Computed values

- cubic nickel [Fm-3m]: PBEsol density of states N(E) averaged over approximately E$_{F}$ ± 0.2 eV 1.700 states/eV per atom, mean Fermi velocity ⟨v$_{F}$⟩ 2.829 10⁵ m/s, spin polarization ratio near the Fermi energy -79.48 %, largest local spin magnetic moment μ$_{spin}$ 0.718 μB; vs measured: ordered moment 0.6 μB (fcc, for Ni, 0 K, neutron diffraction)
- hexagonal RuMoN$_{2}$ [P-6m2], at the lattice parameters of TiMoN$_{2}$: TPSS density of states N(E) averaged over approximately E$_{F}$ ± 0.2 eV 0.807 states/eV per atom, mean Fermi velocity ⟨v$_{F}$⟩ 3.275 10⁵ m/s
- tetragonal TiWN$_{2}$ [P4/mmm]: WC density of states N(E) averaged over approximately E$_{F}$ ± 0.2 eV 0.556 states/eV per atom, mean Fermi velocity ⟨v$_{F}$⟩ 6.326 10⁵ m/s
- trigonal CuCo$_{2}$ [P-3m1]: PBE density of states N(E) averaged over approximately E$_{F}$ ± 0.2 eV 0.681 states/eV per atom, mean Fermi velocity ⟨v$_{F}$⟩ 4.032 10⁵ m/s, spin polarization ratio near the Fermi energy -53.46 %, largest local spin magnetic moment μ$_{spin}$ 1.680 μB
- monoclinic MnPTe$_{3}$ [C2/m]: LDA density of states N(E) averaged over approximately E$_{F}$ ± 0.2 eV 0.466 states/eV per atom, largest local spin magnetic moment μ$_{spin}$ 2.378 μB
- hexagonal CuC$_{6}$ [P6/mmm], at the lattice parameters of AuC$_{6}$: r2SCAN+SOC (remark: doubtful: it relaxed to a cell whose proportions differ from the given one's by over 8%) density of states N(E) averaged over approximately E$_{F}$ ± 0.2 eV 0.138 states/eV per atom
- orthorhombic MgAg [Cmcm]: r2SCAN density of states N(E) averaged over approximately E$_{F}$ ± 0.2 eV 0.287 states/eV per atom, mean Fermi velocity ⟨v$_{F}$⟩ 12.20 10⁵ m/s
- PtIn2 [I4/mcm], on the lattice of PtTl2: PBE (remark: doubtful) density of states N(E) averaged over approximately E$_{F}$ ± 0.2 eV 0.362 states/eV per atom
- Ta2NbN3 [Cm]: MS2 density of states N(E) averaged over approximately E$_{F}$ ± 0.2 eV 0.036 states/eV per atom
- cubic LuTmIn$_{2}$ [Fm-3m]: LDA (VWN) density of states N(E) averaged over approximately E$_{F}$ ± 0.2 eV 3.104 states/eV per atom, mean Fermi velocity ⟨v$_{F}$⟩ 1.187 10⁵ m/s, spin polarization ratio near the Fermi energy -79.91 %, largest local spin magnetic moment μ$_{spin}$ 1.193 μB
- monoclinic Zr$_{4}$AgCu [C2/m], biaxially strained by +2.25% in the (010) plane, cell otherwise fixed: r2SCAN density of states N(E) averaged over approximately E$_{F}$ ± 0.2 eV 0.613 states/eV per atom, energy difference ΔE with respect to the unstrained lattice 15.04 meV atom⁻¹, mean in-plane stress (negative in compression) 5.107 GPa
- tetragonal ordered Hf$_{0.5}$Ti$_{0.5}$C [P4/mmm]: LDA density of states N(E) averaged over approximately E$_{F}$ ± 0.2 eV 0.146 states/eV per atom, arithmetic mean of the Voigt and Reuss shear moduli 195.3 GPa, Hill Young's modulus E$_{H}$ 471.6 GPa, C$_{11}$ 520.2 GPa, C$_{12}$ 170.2 GPa, C$_{13}$ 112.9 GPa
- D023 Pd$_{3}$Tl: r2SCAN (remark: doubtful) density of states N(E) averaged over approximately E$_{F}$ ± 0.2 eV 0.265 states/eV per atom
- simple cubic antimony, at 0.5 gigapascals: PBEsol density of states N(E) averaged over approximately E$_{F}$ ± 0.2 eV 0.476 states/eV per atom, mean Fermi velocity ⟨v$_{F}$⟩ 16.22 10⁵ m/s
- trigonal ZrTaSnS$_{6}$ [P3m1], at 4 gigapascals: LDA density of states N(E) averaged over approximately E$_{F}$ ± 0.2 eV 0.263 states/eV per atom
- orthorhombic TiNbVN$_{3}$ [Imm2]: PBEsol density of states N(E) averaged over approximately E$_{F}$ ± 0.2 eV 0.554 states/eV per atom
- monoclinic Ru$_{2}$CoNi [P2/m]: PBE density of states N(E) averaged over approximately E$_{F}$ ± 0.2 eV 1.221 states/eV per atom, mean Fermi velocity ⟨v$_{F}$⟩ 3.647 10⁵ m/s, spin polarization ratio near the Fermi energy -10.80 %, largest local spin magnetic moment μ$_{spin}$ 1.154 μB
- Mg2CeLa [Fm-3m]: LDA density of states N(E) averaged over approximately E$_{F}$ ± 0.2 eV 3.447 states/eV per atom, mean Fermi velocity ⟨v$_{F}$⟩ 0.936 10⁵ m/s, spin polarization ratio near the Fermi energy 66.25 %, largest local spin magnetic moment μ$_{spin}$ 0.771 μB
- hcp titanium: r2SCAN density of states N(E) averaged over approximately E$_{F}$ ± 0.2 eV 0.839 states/eV per atom, mean Fermi velocity ⟨v$_{F}$⟩ 3.169 10⁵ m/s
- cubic tantalum nitride: PBEsol (remark: doubtful) density of states N(E) averaged over approximately E$_{F}$ ± 0.2 eV 0.377 states/eV per atom
- orthorhombic Sr$_{2}$RhO$_{2}$S$_{2}$ [Imm2]: PBE density of states N(E) averaged over approximately E$_{F}$ ± 0.2 eV 0.457 states/eV per atom, spin polarization ratio near the Fermi energy -52.22 %, largest local spin magnetic moment μ$_{spin}$ 0.451 μB
- orthorhombic Mn$_{3}$Ru$_{3}$Ge$_{2}$ [Amm2], at the lattice parameters of Mn$_{3}$Co$_{3}$Ge$_{2}$: PBE density of states N(E) averaged over approximately E$_{F}$ ± 0.2 eV 0.938 states/eV per atom, spin polarization ratio near the Fermi energy 10.53 %, largest local spin magnetic moment μ$_{spin}$ 2.048 μB
- CdI2-type iron(II) iodide: PW91 density of states N(E) averaged over approximately E$_{F}$ ± 0.2 eV 1.030 states/eV per atom, mean Fermi velocity ⟨v$_{F}$⟩ 1.071 10⁵ m/s, spin polarization ratio near the Fermi energy -99.94 %, largest local spin magnetic moment μ$_{spin}$ 3.495 μB; vs measured: ordered moment 3.7 μB (CdI2 type, for Fe)
- hexagonal LiAu$_{2}$CuSe$_{2}$ [P-6m2]: LDA (remark: doubtful) density of states N(E) averaged over approximately E$_{F}$ ± 0.2 eV 0.153 states/eV per atom